- CdCu2SiSe4 (I-42m, No. 121): r²SCANh electronic part of the relative permittivity (εel) 7.40, wavenumber of the lowest optical phonon at the Γ point 48 cm-1, top of the phonon spectrum at Γ with the LO–TO correction applied 435 cm-1
- Cu6KP2 (P4/mmm, No. 123): r²SCAN total magnetic moment per atom 0.00 μ_B/atom
- tetragonal zinc orthotitanate: r²SCAN mean sound velocity (Debye average) 3.90 km s⁻¹, maximum speed of sound in any direction 7.45 km s⁻¹, slowest speed of sound in any crystal direction 2.81 km s⁻¹, characteristic acoustic impedance of the polycrystalline material 37.8 MRayl, Cahill's glass limit of the phonon thermal conductivity at 300 K 1.28 W/m·K
- Lu2O4 (C2/m, No. 12): a fit to the RPA's screening (on r²SCAN's bands) range-separation parameter μ 1.51 Å⁻¹
- Ti2CAs (P63/mmc, No. 194): r²SCAN ρ(300 K) for 8 nm × 8 nm wire from r2SCAN 38.6 μΩ cm
- ZrBa6O8 (Fm-3m, No. 225): r²SCAN density ρ 5.54 g/cm³, decomposition energy (negative if stable) 57 meV/atom, cohesive energy 5.70 eV atom⁻¹
- SrCa4O5 (C2/m): r²SCAN0 electronic part of the relative permittivity (εel) 3.22, wavenumber of the lowest optical phonon at the Γ point 135 cm-1, top of the phonon spectrum at Γ with the LO–TO correction applied 573 cm-1
- NiBiTe (P213, No. 198): r²SCAN+rVV10 ΔEf -0.17 eV atom⁻¹